Calculated properties

With ωB97M-V//ωB97X-D3(BJ), we obtain for gaseous NbO2Cl (name: chlorodioxoniobium) an energy of the relaxed cation relative to the cation at the neutral geometry of -0.40 eV and an anion relaxation energy (E_relaxed − E_neutral geometry) of -0.17 eV.
Calculations on gaseous GeF3(OH) (name: trifluoro(hydroxy)germane) with ωB97M-V//ωB97X-D3(BJ) yield an energy of the relaxed cation relative to the cation at the neutral geometry of -0.99 eV.
Calculations on gaseous CH2(SiMe3)2 (name: bis(trimethylsilyl)methane) with ωB97M-V//ωB97X-D3(BJ) yield an energy of the relaxed cation relative to the cation at the neutral geometry of -0.86 eV.
Calculations on gaseous Au(N2) (name: (dinitrogen)gold) with ωB97M-V//ωB97X-D3(BJ) yield a cation relaxation energy (E_rearranged − E_neutral geometry) of -0.81 eV and an anion relaxation energy (E_relaxed − E_neutral geometry) of -0.04 eV.
Calculations on gaseous ZrOBr2 (name: dibromooxozirconium) with ωB97M-V//ωB97X-D3(BJ) yield an energy of the relaxed cation relative to the cation at the neutral geometry of -0.87 eV and an anion relaxation energy (E_relaxed − E_neutral geometry) of -0.16 eV.
With ωB97M-V//ωB97X-D3(BJ), we obtain for gaseous MoO2Cl2(NMe3) (name: dichlorodioxo(trimethylamine)molybdenum) an energy of the optimised cation (weakly bound fragments) relative to the cation at the neutral geometry of -2.23 eV and an anion relaxation energy (E_relaxed − E_neutral geometry) of -0.50 eV.
With ωB97M-V//ωB97X-D3(BJ), we obtain for gaseous AlHF (name: fluorohydridoaluminium) an energy of the relaxed cation relative to the cation at the neutral geometry of -0.81 eV and an anion relaxation energy (E_relaxed − E_neutral geometry) of -0.26 eV.
Calculations on gaseous TiF2(NMe2) (name: (dimethylamido)difluorotitanium) with ωB97M-V//ωB97X-D3(BJ) yield an energy of the relaxed cation relative to the cation at the neutral geometry of -0.26 eV.
Calculations on gaseous W(CO)4(CNMe) (name: tetracarbonyl(methyl isocyanide)tungsten) with ωB97M-V//ωB97X-D3(BJ) yield an energy of the relaxed cation relative to the cation at the neutral geometry of -0.19 eV and an anion relaxation energy (E_relaxed − E_neutral geometry) of -0.25 eV.
Calculations on gaseous AuCl(PF3) (name: chloro(trifluorophosphine)gold) with ωB97M-V//ωB97X-D3(BJ) yield an energy of the relaxed cation relative to the cation at the neutral geometry of -0.15 eV and an anion relaxation energy (E_relaxed − E_neutral geometry) of -0.83 eV.
Calculations on gaseous Hf(GeH3)Cl3 (name: trichloro(germyl)hafnium) with ωB97M-V//ωB97X-D3(BJ) yield an energy of the relaxed cation relative to the cation at the neutral geometry of -0.72 eV and an anion relaxation energy (E_relaxed − E_neutral geometry) of -0.43 eV.
Calculations on gaseous PO(OMe)2 (name: dimethoxooxophosphorus) with ωB97M-V//ωB97X-D3(BJ) yield an energy of the relaxed cation relative to the cation at the neutral geometry of -1.56 eV and an anion relaxation energy (E_relaxed − E_neutral geometry) of -1.05 eV.
Calculations on gaseous Hdmae (name: 2-dimethylaminoethanol) with ωB97M-V//ωB97X-D3(BJ) yield an energy of the relaxed cation relative to the cation at the neutral geometry of -1.18 eV.
Calculations on gaseous GaCl2Br (name: bromodichlorogallium) with ωB97M-V//ωB97X-D3(BJ) yield an energy of the relaxed cation relative to the cation at the neutral geometry of -0.48 eV and an anion relaxation energy (E_relaxed − E_neutral geometry) of -1.40 eV.
Calculations on gaseous BH2(OiPr) (name: isopropoxyborane) with ωB97M-V//ωB97X-D3(BJ) yield an energy of the relaxed cation relative to the cation at the neutral geometry of -0.87 eV.
Calculations on gaseous ReO3Me (name: methyltrioxorhenium) with ωB97M-V//ωB97X-D3(BJ) yield a cation relaxation energy (E_rearranged − E_neutral geometry) of -1.78 eV and an anion relaxation energy (E_relaxed − E_neutral geometry) of -0.41 eV.